Computed values

Within HSE06 ΔSCF on r2SCAN+rVV10 geometries, a C atom (in C2F3O2; bonded to 2 O and C) of the adsorbed product of the step OH* + CF3COOH → O2CCF3* + H2O on hydroxylated rutile-phase SnO2(110) with 4.7 on-top OH and 4.7 bridging OH per square nanometre (surface coverage 0.78 nm⁻²) (remark: its lab check passed, but had no case like this; the product may have lower forms; less sure, as electrons probably drifted into a level that the hole pulls down) is found to have a C 1s binding energy (referenced to the vacuum level of the adsorbate-free surface, calibrated to one measured line) of 294.62 eV.
hydrogen interstitial (H_i) in a-In-W-Zn-O with In:W:Zn = 3:1:2 (model 3 (155 atoms/cell)) was studied in r2SCAN + transition-state theory (remark: a learned potential made the glass; not checked against measurements), where its isotope ratio of diffusion coefficients D_H/D_D at T = 100 °C equals 2.7, its isotope ratio of diffusion coefficients D_H/D_D at T = 200 °C equals 2.3, its isotope ratio of diffusion coefficients D_H/D_D at T = 300 °C equals 2.0 and its isotope ratio of diffusion coefficients D_H/D_D at T = 400 °C equals 1.9.